We ran r2SCAN+rVV10 on Ag8GeTe6 [P1] and found that its D(E<sub>F</sub>) with spin-orbit interaction is 0.005 per eV per atom. When Li2 Mg1 O4 Zr1 [I-4m2] is calculated with DFT (r2SCAN), the electron effective mass in the ab plane is 0.44 m_e and the electron effective mass along the c axis is 14 m_e. We ran DFT (r2SCAN) on Cu1 S1 Zr3 [Cmcm] and found that its mean Bader charge on zirconium atoms is 1.21 e, its mean Bader charge on copper atoms is -1.80 e and its mean Bader charge on sulfur atoms is -1.84 e. When Ba2 Cr1 Mn1 O6 [C2/m] is calculated with r2SCAN+U, the mean Bader charge on barium atoms is 1.65 e, the mean Bader charge on manganese atoms is 1.89 e, the mean Bader charge on chromium atoms is 1.99 e and the mean Bader charge on oxygen atoms is -1.20 e. We ran DFT (r2SCAN) on Ge4 Pd1 Rh3 Sr2 [P-4m2] and found that its bare conduction-electron plasma energy E<sub>p</sub> is 3.87 eV, its lowest unscreened intraband plasma energy over electric-field directions is 2.17 eV, its energy of the lowest plasmon mode is 12.66 eV, its localised surface plasmon Q factor (−ε<sub>1</sub>/ε<sub>2</sub>) for 633 nm light is 0.91, its solar absorptance of an opaque sample is 35 % and its luminous transmittance T<sub>lum</sub> for a 10 nm thin film is 42 %. When In4 La1 Rh1 [Pmma] is calculated with DFT (r2SCAN), the atomic volume is 23.5 Å³/atom. When Ge1 Mn2 Mo1 N1 [P4/mmm] is calculated with DFT (r2SCAN), the 4d-projected electron count per Mo site in the occupied bands is 5.2, the band center ε_4d − E<sub>F</sub> of occupied Mo states is -3.10 eV, the 3d-projected electron count per Mn site in the occupied bands is 5.6, the band center ε_3d − E<sub>F</sub> of occupied Mn states is -3.04 eV, the 4s-projected electron count per Ge site in the occupied bands is 1.4 and the band center ε_4s − E<sub>F</sub> of occupied Ge states is -9.89 eV. We ran DFT (r2SCAN) on Ag6 Ga5 Zn1 [C2/m] and found that its average Bader volume per Ag atom is 17.8 Å3, its average Bader volume per Zn atom is 14.3 Å3 and its average Bader volume per Ga atom is 16.3 Å3. When Au3 Pd1 Zn2 [C2/m] is calculated with DFT (r2SCAN), the ρλ along the worst axis is 12.2 ×10⁻¹⁶ Ω m². When Cu3 Ru1 Zn4 [P4/mmm] is calculated with DFT (r2SCAN), the ratio of absorption cross-section to particle volume for a small sphere suspended in water at wavelengths of 400 to 700 nm is 18 μm²/μm³ and the ratio of absorption cross-section to particle volume for a small sphere suspended in water at wavelengths of 700 to 1350 nm is 5.0 μm²/μm³. When Co1 Mn4 V3 [P4/mmm] is calculated with DFT (r2SCAN), the DOS at the Fermi level is 0.51 per eV per atom. We ran DFT (r2SCAN) on Mn1 Ta1 Zn1 [R-3m] and found that its 5d-projected electron count per Ta site in the occupied bands is 4.3, its band center ε_5d − E<sub>F</sub> of occupied Ta states is -1.91 eV, its 3d-projected electron count per Mn site in the occupied bands is 5.8, its band center ε_3d − E<sub>F</sub> of occupied Mn states is -2.42 eV, its 3d-projected electron count per Zn site in the occupied bands is 9.9 and its band center ε_3d − E<sub>F</sub> of occupied Zn states is -7.48 eV. When Cu2 Ga1 Mg2 [Immm] is calculated with DFT (r2SCAN), the ratio of absorption cross-section to particle volume for a small sphere suspended in water at wavelengths of 400 to 700 nm is 17 μm²/μm³ and the ratio of absorption cross-section to particle volume for a small sphere suspended in water at wavelengths of 700 to 1350 nm is 2.9 μm²/μm³. When Ag1 Ba1 Se2 Te1 Y1 [Cmcm] is calculated with r2SCAN+rVV10 (remark: elastically unstable), the stiffness coefficient c<sub>44</sub> is -16.9 GPa, the stiffness coefficient c<sub>55</sub> is 24.2 GPa and the stiffness coefficient c<sub>66</sub> is 35.1 GPa. We ran DFT (r2SCAN) on Ag3S2Br2 [C2/m] and found that its interband imaginary permittivity ε″ at 0.5 eV is 11, its interband imaginary permittivity ε″ at 0.75 eV is 6.5, its interband imaginary permittivity ε″ at 1 eV is 4.0, its interband imaginary permittivity ε″ at 1.25 eV is 4.8, its interband imaginary permittivity ε″ at 1.5 eV is 5.6 and its interband imaginary permittivity ε″ at 2 eV is 1.2. When Al1 Ba1 Zn11 [C2/m] is calculated with DFT (r2SCAN), the average Bader volume per Ba atom is 24.3 Å3, the average Bader volume per Zn atom is 16.4 Å3 and the average Bader volume per Al atom is 12.9 Å3.